Compound & Symmetry & Case & Theory & Remark & Calculated smallest valence-to-conduction band gap at the same k-point [eV] \\
\hline
CaZnAsH & R-3m, no. 166 & (11-20) surface, 4.1 Å film & HISS & - & 3.093 \\
TaVO5 & P4/n & (100) surface, 10.2 Å film & DFT-r2SCAN & doubtful: the cell's symmetry or starting geometry may have kept it from a lower structure & 2.072 \\
KBr$_3$ & R-3m, no. 166 & (11-20) surface, 10.6 Å film & DFT-HSE06 & - & 3.156 \\
HgZn3Se4 & P3m1 & - & DFT-HSE06 & - & 1.179 \\